RPBE-D3//r²SCAN+rVV10 predicts that adsorbed GaCl3 on unpassivated Si(100) with a p(2×2) buckled-dimer reconstruction (coverage 0.85 per nm², reacted: split into Ga (on Si) and 3 × Cl (on Si), 3 Ga-Cl bonds opened) (remark: the same calculation in r2SCAN+rVV10 missed its lab check; counts from the monomer, though the vapour can be largely dimers; other products may be lower) has a ΔE_ads, reactive, from the gas phase (exothermic < 0) of -3.64 eV.

r²SCAN+rVV10 predicts that NF3 on hydroxylated monoclinic HfO2(-111) with 2.3 terminal and 2.3 bridging OH per nm² (coverage 0.76 per nm², reacted: split into NF (on O) and 2 × F (on Hf), 2 F-N bonds opened) (remark: not checked against measurements; other products may be lower) has a ΔE_ads, reactive, from the gas phase (exothermic < 0) of -4.36 eV.